Calculated properties

PBEsol gives MgZnS2 in Pm a calculated VBM–CBM gap of 2.55 eV.